First-principles data

WMoSe3Te (P3m1, no. 156) (+1.6% biaxial strain in the (0001) plane) was studied in rev-vdW-DF2, where its E(ε) − E(0) equals 6.567 meV atom⁻¹ and its mean in-plane normal stress in the tension-positive convention equals 3.025 GPa.

Within GGA-PBE, InAlN2 (P3m1) (-1% uniaxial strain along [0001]) is found to have an E(ε) − E(0) of 1.167 meV atom⁻¹ and a longitudinal stress in uniaxial tension (+) or compression (−) of -2.724 GPa.

Within PET-OMat-S (machine-learned potential), ZrNbN2 (P4/mmm, no. 123) (+2% uniaxial strain along [001], other dimensions held) is found to have an E(ε) − E(0) of 7.233 meV atom⁻¹ and a longitudinal stress in uniaxial tension (+) or compression (−) of 9.516 GPa.

Ba2ZrTiO6 (P4/mmm, no. 123) (+2.4% uniaxial strain along [110], other dimensions held) was studied in rigid-ion Morse (force field), where its E(ε) − E(0) equals 7.100 meV atom⁻¹ and its longitudinal stress in uniaxial tension (+) or compression (−) equals 6.667 GPa.

Sc2Cd3SnO8 (Cm, no. 8) (+3% uniaxial strain along [001], other dimensions held) was studied in r²SCAN (remark: doubtful), where its E(ε) − E(0) equals 6.820 meV atom⁻¹.

Within rSCAN, dibarium silicide (Fm-3m, no. 225) (-0.75% biaxial strain in the (001) plane) is found to have an E(ε) − E(0) of 0.875 meV atom⁻¹ and a mean in-plane normal stress in the tension-positive convention of -0.431 GPa.

Within MACE-MPA-0 (machine-learned potential), CoAgSi2 (Pmc2_1, no. 26) (-2% biaxial strain in the (100) plane) (remark: doubtful: it relaxed to a cell whose proportions differ from the given one's by over 8%) is found to have an E(ε) − E(0) of 3.600 meV atom⁻¹ and a mean in-plane normal stress in the tension-positive convention of -2.185 GPa.

YSc5N6 (Pmmm, no. 47) (+1.6% biaxial strain in the (001) plane, other dimensions held) was studied in r²SCAN, where its E(ε) − E(0) equals 8.775 meV atom⁻¹ and its mean in-plane normal stress in the tension-positive convention equals 7.533 GPa.

Within GGA-PBEsol, Pb3ZrTi2O9 (Pm, no. 6) (+3% shear strain between [100] and [010]) is found to have an E(ε) − E(0) of 1.764 meV atom⁻¹ and a shearing stress (τ) of 1.638 GPa.

Within GGA-PBEsol, Li2TaNbO6 (R3) (-0.8% uniaxial strain along [11-20]) is found to have an E(ε) − E(0) of 0.481 meV atom⁻¹ and a longitudinal stress in uniaxial tension (+) or compression (−) of -1.508 GPa.

Within PET-OMat-S (machine-learned potential), TiCrN2 (P-3m1, no. 164) (+1% biaxial strain in the (0001) plane, other dimensions held) is found to have an E(ε) − E(0) of 3.054 meV atom⁻¹ and a mean in-plane normal stress in the tension-positive convention of 5.217 GPa.

Within GGA-PBEsol, BaSrZr2O6 (Pmm2, no. 25) (-3% uniaxial strain along [100]) is found to have an E(ε) − E(0) of 11.11 meV atom⁻¹ and a longitudinal stress in uniaxial tension (+) or compression (−) of -7.588 GPa.